Simulation summary

polar orthorhombic (Pca21) ZrO2 with Y on 6.25% of the cation sites and compensating vacancies on 1.56% of the O sites, (111) film at -1% biaxial strain, one quasi-random Zr30Y2O63 cell, uniform polarization reversal with the polar and spacer layers swapping roles by r2SCAN (remark: the same calculation in r2SCAN+rVV10 missed its lab check; real films switch at far lower fields) -> forward-switching intrinsic E_c, from the steepest gradient of the energy–polarization path 6.8 MV/cm, backward intrinsic coercive field (maximum-slope estimate from the switching path) 5.1 MV/cm